Calculated properties

## wurtzite AlN in P6₃mc
revPBE+D3(BJ) results
computed band gap Eg: 4.24 eV
expt.: band gap 6.3 eV (hexagonal)

## tetragonal YScN₂ in P4̄m2
PBE0 results
computed band gap Eg: 3.66 eV

## W2AgPt in Pmm2, on the lattice of W2IrPt
GGA-PBE results
computed band gap Eg: 0.00 eV

## cubic Li in Fm3̄m
r²SCAN results
computed band gap Eg: 0.00 eV
expt.: Li (bcc, Im-3m): band gap 0 eV (a metal, no gap)

## rock-salt YS, -0.8% biaxial strain in the (001) plane
LDA (VWN) results
computed band gap Eg: 0.00 eV
expt.: unstrained YS (Fm-3m): band gap 0 eV (a metal, no gap)

## 2H-SnS2 in P-3m1, +1.6% biaxial strain in the (0001) plane
HSE06@PBE results
computed band gap Eg: 1.87 eV
expt.: unstrained SnS2 (P-3m1): band gap 2.28 eV (single crystal, 300 K, indirect, XPS and IPES)

## LaAuGe in P63mc, at 1 GPa
LDA results
computed band gap Eg: 0.00 eV

## AlB2-type YB₂ in P6/mmm, -1% uniaxial strain along [11-20]
GGA-PBEsol results
computed band gap Eg: 0.00 eV
expt.: unstrained YB2 (P6/mmm): band gap 0 eV (metallic, no gap)

## trigonal ordered Sc₀.₅Al₀.₅N in P3m1
GW (G₀W₀@PBEsol) results
computed band gap Eg: 4.31 eV

## chalcopyrite Ga2PAs in I-42d
HSE results
computed band gap Eg: 2.13 eV
expt.: GaP0.5As0.5 (alloy, F-43m): band gap 2.05 eV

## fluorite-type SrCl₂ in Fm3̄m, +0.5% biaxial strain in the (110) plane
GGA-PBEsol results
computed band gap Eg: 5.20 eV
expt.: unstrained SrCl2 (Fm-3m): band gap 7.5 eV

## cubic BP, at 10 GPa
HSE06@PBE results
computed band gap Eg: 1.89 eV
expt.: BP (adamantine, F-43m) at ambient pressure: band gap 2.0 eV (300 K)